Crystal & Space group & Method & Computed E$_g$^SOC [eV] \\
\hline
PtCoN & R$\bar{3}$m, No. 166 & HSE06 hybrid DFT & 0.00 \\
RuTa$_2$Te$_4$ & P$\bar{1}$, No. 2 & HSE06 hybrid DFT & 0.00 \\
RhAuSe$_4$ & C2/m, No. 12 & HSE06 hybrid DFT & 0.00 \\
Ta$_4$GeB$_3$ & P6$_3$/mmc, No. 194 & r2SCAN meta-GGA & 0.00 \\